First-principles data

At the r2SCAN+rVV10 level, Cu (111) bonded to LiTaO3 (10−10) (lithium niobate structure) (remark: this method failed a lab check: a work of adhesion's change between two substrates) shows a work of separation W_sep of 1.01 J m-2, an adhesion work (no more than twice the surface energy of the metal) of 1.01 J m-2 and a contact angle of 117 °.